DFT results

HI adsorbed on Ru(0001) precovered with 1.9 (EtCp) per nm², 1.59 nm² cell by rev-vdW-DF2 -> d_min(I–Ru), adsorbate I to surface Ru 2.71 Å, I–H bond length in the adsorbate 1.79 Å